Calculated properties

| compound | system | theory | remark | Et − Ev (+2/+1), a-InGaZnO4 [eV] | Et − Ev (+2/0), a-InGaZnO4 [eV] |
|---|---|---|---|---|---|
| an O vacancy with added H and F near the interface of amorphous Al2O3 on amorphous InGaZnO4 | 5.1 Å into the amorphous Al2O3 from interface 1 | HSE06 | one site in one model; one charge is only metastable; this method missed its lab check | 5.71 | 3.57 |